Simulation summary

[r²SCAN+rVV10] 4H-CdBr₂ (0001)/P-AuBr (001) interface: work of separation = 0.164 J m⁻², shortest interfacial contact distance = 3.53 Å, interface dipole potential = -0.0960 eV
[r²SCAN+rVV10] cubic HfO₂ (111)/monoclinic LuNbO₄ (221̄) interface: work of separation = 3.00 J m⁻², shortest interfacial contact distance = 2.16 Å, interface dipole potential = -0.207 eV
[r²SCAN+rVV10] fcc Rh (111)/hexagonal Zr₃Al₃C₅ (0001) interface: work of separation = 4.00 J m⁻², shortest interfacial contact distance = 2.33 Å, CPD = 2.53 eV
[r²SCAN+rVV10] orthorhombic LaAsTe (001)/cubic NaCl (110) interface: work of separation = 0.423 J m⁻², shortest interfacial contact distance = 2.94 Å, interface dipole potential = 0.633 eV
[r²SCAN+rVV10] trigonal V₆C₅ (0001)/hexagonal Ru (101̄1) interface: work of separation = 5.84 J m⁻², shortest interfacial contact distance = 1.88 Å, CPD = 0.454 eV
[r²SCAN+rVV10] cubic BaS (100)/cubic KCl (100) interface: work of separation = 0.595 J m⁻², shortest interfacial contact distance = 3.18 Å, interface dipole potential = 0.113 eV
[r²SCAN+rVV10] C2/c Y2SiO5(11-1) on Fddd RuAl2(001), fit 2: work of separation = 1.21 J m⁻², shortest interfacial contact distance = 1.93 Å, interface dipole potential = -2.09 eV
[r²SCAN+rVV10] α-Al (110)/rutile RuO₂ (110) interface, coincidence cell 3: work of separation = 3.17 J m⁻², shortest interfacial contact distance = 1.74 Å, CPD = -1.35 eV
[r²SCAN+rVV10] hexagonal BN (0001)/hexagonal LaSeF (0001) interface: work of separation = 0.227 J m⁻², shortest interfacial contact distance = 2.74 Å, interface dipole potential = -0.187 eV
[r²SCAN+rVV10] cubic TiRu (110)/α-W (110) interface: work of separation = 6.48 J m⁻², shortest interfacial contact distance = 2.67 Å, CPD = -0.483 eV
[r²SCAN+rVV10] fcc Pt (110)/hexagonal NbAu₂ (112̄0) interface, coincidence cell 2: work of separation = 4.22 J m⁻², shortest interfacial contact distance = 2.63 Å, CPD = 0.275 eV
[r²SCAN+rVV10] orthorhombic Cu₃Ge (100)/L12 NbRh₃ (111) interface: work of separation = 4.27 J m⁻², shortest interfacial contact distance = 2.50 Å, CPD = -0.204 eV
[r²SCAN+rVV10] bcc Na (110)/orthorhombic CuTe (001) interface: work of separation = 0.982 J m⁻², shortest interfacial contact distance = 3.08 Å, CPD = -1.80 eV
[r²SCAN+rVV10] bcc Na (110)/hexagonal Ta₂AlC (0001) interface, coincidence cell 2: work of separation = 1.52 J m⁻², shortest interfacial contact distance = 3.04 Å, CPD = -2.27 eV
[r²SCAN+rVV10] cubic CdS (110)/tetragonal Cu₂HgSiTe₄ (001) interface: work of separation = 0.477 J m⁻², shortest interfacial contact distance = 2.22 Å, interface dipole potential = 0.318 eV
[r²SCAN+rVV10] orthorhombic Ir₃Si₄ (100)/fcc Cu (100) interface: work of separation = 3.03 J m⁻², shortest interfacial contact distance = 2.18 Å, CPD = 0.293 eV
[r²SCAN+rVV10] rock-salt KF (100)/thortveitite-type In₂Si₂O₇ (110) interface: work of separation = 0.712 J m⁻², shortest interfacial contact distance = 2.14 Å, interface dipole potential = -2.78 eV
[r²SCAN+rVV10] tetragonal CoPt (001)/perovskite NdScO₃ (100) interface (remark: this method failed a lab check: work of separation): work of separation = 1.90 J m⁻²
[r²SCAN+rVV10] NaCl-type TbTe (100)/tetragonal ZnSnAs₂ (100) interface (remark: this method failed a lab check: work of separation): work of separation = 0.904 J m⁻²
[r²SCAN+rVV10] orthorhombic Si₂N₂O (010)/rhombohedral RbSmSe₂ (101̄4) interface: work of separation = 1.77 J m⁻², shortest interfacial contact distance = 2.34 Å, interface dipole potential = 1.93 eV
[r²SCAN+rVV10] tetragonal Pb₂ZrTiO₆ (110) [perovskite (100)]/δ-UO₃ (100) interface: work of separation = 1.33 J m⁻², shortest interfacial contact distance = 1.91 Å, interface dipole potential = -1.06 eV
[r²SCAN+rVV10] cubic CoSi₂ (110)/C-type Dy₂O₃ (110) interface (remark: this method failed a lab check: work of separation): work of separation = 1.61 J m⁻²
[r²SCAN+rVV10] cubic ScB₁₂ (110)/SiC (110) (F4̄3m) interface (remark: this method failed a lab check: work of separation): work of separation = 4.15 J m⁻²
[r²SCAN+rVV10] hexagonal Pd₂Si (112̄1)/cubic CdSe (110) interface (remark: this method failed a lab check: work of separation): work of separation = 0.954 J m⁻²
[r²SCAN+rVV10] I4/mmm MoSi2(101) on P21/c As2Se3(010) (remark: this method failed a lab check: work of separation): work of separation = 1.17 J m⁻²
[r²SCAN+rVV10] α-Al (110)/CsCl-type PrHg (110) interface: work of separation = 1.84 J m⁻², shortest interfacial contact distance = 2.73 Å, CPD = 0.881 eV
[r²SCAN+rVV10] tetragonal SnO₂ (101)/hexagonal AgCoO₂ (0001) interface: work of separation = 1.90 J m⁻², shortest interfacial contact distance = 2.18 Å, interface dipole potential = 1.84 eV
[r²SCAN+rVV10] Au (001)/HfO₂ (100) (polar orthorhombic hafnia type) (remark: this method failed a lab check: a work of adhesion's change between two substrates): work of separation = 0.700 J m⁻², min(W_sep, 2γ_metal) = 0.699 J m⁻², wetting angle θ = 120 degrees
[r²SCAN+rVV10] I4/m Ti5Te4(110) on Fm-3m Au(100): work of separation = 1.46 J m⁻², shortest interfacial contact distance = 2.71 Å, CPD = -1.45 eV
[r²SCAN+rVV10] body-centered tetragonal In (101)/hexagonal MoN (112̄0) interface, coincidence cell 2: work of separation = 2.03 J m⁻², shortest interfacial contact distance = 2.27 Å, CPD = -0.134 eV
[r²SCAN+rVV10] body-centered tetragonal In (110)/orthorhombic AlGaN₂ (100) [wurtzite (11-20)] interface (remark: this method failed a lab check: work of separation): work of separation = 1.25 J m⁻²
[r²SCAN+rVV10] cubic Ir (100)/rutile RuO₂ (110) interface, coincidence cell 3: work of separation = 2.72 J m⁻², shortest interfacial contact distance = 1.86 Å, CPD = 0.223 eV